DFT results

According to r2SCAN on r2SCAN+rVV10 geometries, a surface Mo atom (bonded to O, H and 10 Mo; 1.2 Å below the adsorbate-free surface's top heavy atom; one of 2 alike) beside adsorbed atomic H on p(2×1)-O/Mo(110) (0.5 ML, threefold hollow) (coverage 0.89 per nm²) has a Bader charge of Mo (ground state) of 0.47 e and a Bader charge of Mo (with the core hole, counting its charge) of 0.02 e.